DFT results

[harmonic transition-state theory on r2SCAN+rVV10//rev-vdW-DF2] reaction MoCp(CO)2(NO)* → MoCp(CO)2* + NO* on Mo(110) precovered with 4.6 H per nm², slab cell with a surface area of 1.75 nm² (remark: the same calculation in rev-vdW-DF2 missed its lab check on clean surfaces' barriers; only an estimate, as no saddle converged; may be too fast, as any rise to the separated fragments isn't counted): lg(k_fwd/s⁻¹) at 200 °C = 6.6, lg(k_fwd/s⁻¹) at 300 °C = 7.7, lg(k_fwd/s⁻¹) at 400 °C = 8.5, log10 of the reactive sticking coefficient at 300 °C, neglecting site blocking by the layer = 0.0
[harmonic transition-state theory on rev-vdW-DF2] elementary step CH3C(CH3)O* + O* → CH3C(CH2)O* + OH* on Ru(0001) (remark: this method missed its lab check on barriers; the barrier may be too low, as DFT didn't follow the whole path): log10 of the forward reaction rate per site in s⁻¹ at unit coverages and 200 °C = 4.0, log10 of the forward reaction rate per site in s⁻¹ at unit coverages and 300 °C = 5.7, log10 of the forward reaction rate per site in s⁻¹ at unit coverages and 400 °C = 6.9, log10 of the site-normalized backward rate constant in s⁻¹ at unit coverages, 300 °C = 6.3